Simulation summary

With r2SCAN with semicore states, we obtain for an O atom (bonded to 3 In at 2.07 to 2.15 Å) in amorphous In-Ga oxide (In:Ga = 3:1) (defect-free, quenched sample 6) (remark: such values missed their lab check; a learned potential made the glass) a quadrupole coupling C_Q of ¹⁷O of 4.58 MHz.
With HSE06, we obtain for an O vacancy near the interface of Al2O3 on Ge(001) (2.5 Å into the amorphous Al2O3 from interface 1, the upper (001) face of Ge against Al2O3, total charge +1, reaction: H in the O vacancy → the vacancy + H on a nearby anion) (remark: one path at one site in one model; an end point may not be fully relaxed; more than one step, with one saddle converged; the path dips below its end; not checked against measurements) a reverse barrier of 0.13 eV.
With rev-vdW-DF2, we obtain for the reaction tmeda* → CH3N(CH2)CH2CH2N(CH3)CH3* + H* on Al-terminated NiAl(100) (tmeda: tetramethylethylenediamine) (remark: not checked against measurements) a reaction energy (each species adsorbed separately) of -0.66 eV.
With optB88-vdW//rev-vdW-DF2, we obtain for the reaction H2* → 2 H* on Mo(321) precovered with 2.7 CH2CHCH2 per nm² (1.11 nm² cell) (remark: the same calculation in rev-vdW-DF2 missed its lab check on clean surfaces' barriers) an activation barrier from the adsorbed reactant of 0.08 eV, a reverse activation barrier from the separately adsorbed products of 1.19 eV, an energy of the transition state relative to the gas-phase reactant of -0.18 eV and an energy of the transition state less that on the clean surface, both relative to the gas of 0.17 eV.
With LAK on r2SCAN geometries, we obtain for an O atom (bonded to 3 Ga; to 1 In and 2 Ga without the defect; 3.75 Å from the defect) at interstitial H (charge -1; as a hydroxyl; nearest metals Ga at 2.3 Å, Zn at 2.4 Å, In at 2.9 Å, Zn at 3.1 Å and In at 3.3 Å) in amorphous phase of In-Ga-Zn-O with 2:1:2 cation stoichiometry (remark: such values missed their lab check; a learned potential made the glass; the structure isn't a minimum in HSE06; metals trap two of the electrons, and in HSE06 such forms are almost never as stable as charge +1; includes a lasting rearrangement of the glass) a quadrupole coupling C_Q of ¹⁷O of 5.94 MHz.
Calculations on NH$_2$(ads) on bare monoclinic-phase ZrO$_2$(001) (coverage 0.93 per nm², intact) with rev-vdW-DF2//r2SCAN+rVV10 (remark: not checked against measurements; the surface is metastable, as it has a lower form) yield an adsorption energy (negative if bound) of -1.71 eV.
Calculations on C on the Si site next to C on the Si site (C$_\text{Si}$–C$_\text{Si}$) in 3C-CSi (3C polytype, charge +1, spin 1/2, about Cs symmetry, nucleus: C with 4 Si at 1.88 to 1.89 Å, 2.93 Å from the atom with the most spin, mean of 2 alike) with DD-PBE0 on HSE06 geometries yield an isotropic ¹³C hyperfine coupling a of 13.5 MHz, an axial ¹³C hyperfine coupling b (A∥ = a + 2b) of 4.08 MHz and a net spin on the atom (in its Voronoi cell) of 0.037 electrons.
Calculations on a C atom (in C6H18N3Sn; bonded to 3 H and N; one of 6 alike) of the adsorbed product of the step Sn(NMe2)4 → Sn(NMe2)3* + NMe2* on p(2×2) asymmetric-dimer reconstruction of clean Ge(100) (coverage 0.78 per nm²) with HSE06 ΔSCF on r2SCAN+rVV10 geometries (remark: its lab check passed, but had no case like this; the product may have lower forms) yield a core-level C 1s binding energy (from the vacuum level of the adsorbate-free surface, calibrated to one measured line) of 290.82 eV.
With PW6B95-D3(BJ)//ωB97X-D3(BJ), we obtain for an intermediate of the gas-phase ligand exchange Ni(CH2CHCH2)Cp + Ga(CH3)3 → Ni(CH3)Cp + Ga(CH2CHCH2)(CH3)2 (singlet, with both the old and the new bonds) (remark: not checked against measurements) an enthalpy at 298 K relative to the separated reactants of 34.1 kJ/mol.
With PBEsol, we obtain for ZrO$_2$ (polar orthorhombic, No. 29) doped with Y on 3.12% of cation sites and H on 1.56% of anion sites (stress-free, one quasi-random Zr31YO63H cell) a mean static permittivity (at fixed strain) of 26.2, a static permittivity along the long axis a (at fixed strain) of 22.3, a static permittivity along b (at fixed strain) of 28.4 and a static permittivity along the polar axis c (at fixed strain) of 27.7.
With r2SCAN+rVV10, we obtain for barium and molybdenum co-doped tetragonal-phase HfO$_2$ (P42/nmc), at 3.12% and 3.12% of cation sites, respectively (stress-free, one quasi-random Hf30BaMoO64 cell) (remark: the tetragonal cell is distorted, and is tetragonal only on average) a mean Born effective charge of Ba of 2.87 e, a mean Born effective charge of Hf of 5.26 e, a mean Born effective charge of Mo of 5.52 e and a mean Born effective charge of O of -2.60 e.
With LDA on r2SCAN+rVV10 geometries, we obtain for a free-standing (110) film of 8 cation layers cut from rutile (P42/mnm) GeO2 (bare) (remark: not checked against measurements) a surface energy (mean of both faces) of 1.30 J/m2, an energy relative to the bulk rutile (P42/mnm) phase of 182.0 meV per cation and a magnitude of the difference between its faces' vacuum levels of 0.00 eV.
With HISS, we obtain for a-InGaZnO$_4$ (cooled at 3 K/ps) with interstitial O (at a site where it rests at charge 0 as a peroxide ion, with O bonded to Zn at 2.08 Å, Ga at 2.20 Å, Zn at 2.21 Å, and O bonded to Ga at 1.93 Å, In at 2.20 Å) (remark: a learned potential made the glass; not checked against measurements, and a related check on crystals missed; one site in one model; includes a lasting rearrangement of the glass) a transition level below conduction band (0/-2) of 1.44 eV and a transition level above valence band (0/-2) of 1.95 eV.
Calculations on an In atom (bonded to 6 O; to 5 O without the defect; 3.16 Å from the defect) at an O vacancy holding one H (charge -1; as H on metal; the missing O was bonded to 2 In and 2 Zn; nearest metals In at 1.6 Å, In at 2.0 Å, Zn at 2.1 Å, Zn at 3.2 Å and Zn at 3.5 Å) in amorphous phase of In-Ga-Zn-O with 5:1:3 cation stoichiometry with r²SCAN (remark: such values missed their lab check, which had only other elements; a learned potential made the glass; metals trap two of the electrons, and in HSE06 such forms are almost never as stable as charge +1; the sign means little, as η is near 1) yield a quadrupole coupling C_Q of ¹¹⁵In of -325 MHz and a field-gradient asymmetry η of 0.98.
Calculations on a vanadium-on-Si substitution in N$_2$OSi$_2$ (space group Cmc2$_1$) (charge 0, spin 1/2, about C1 symmetry, nucleus: N with 2 Si at 1.71 to 1.72 Å and 1 V at 1.84 Å, 1.84 Å from the atom with the most spin) with r2SCAN on HSE06 geometries yield a net spin on the atom (in its Voronoi cell) of -0.002 electrons.
Calculations on a Cu-on-Bi substitution (Cu$_\text{Bi}$) in Aurivillius-phase Bi$_2$O$_9$SrTa$_2$ (space group Cmc2$_1$) with HSE06 (remark: a charge may not be stable; this method missed its lab check on levels) yield an emission width at 300 K (electron capture at charge 0) of 0.73 eV.